## hydroxylated (-111) surface of monoclinic HfO2 with 2.3 terminal and 2.3 bridging OH groups per nm², surface O atom (bonded to Hf, and to Hf of the adsorbate; level with the adsorbate-free surface's top heavy atom) beside the adsorbed product of the step O-H* + O-Hf(OtBu)3* → (O)2Hf(OtBu)2* + tBuOH (earlier: Hf(OtBu)4 binds at O-H and loses OtBu as tBuOH), coverage 0.76 per nm²
r2SCAN on r2SCAN+rVV10 geometries results
remark: the product may have lower forms
Bader charge of O (ground state): -1.22 e
Bader charge of O (with the core hole, counting its charge): -0.73 e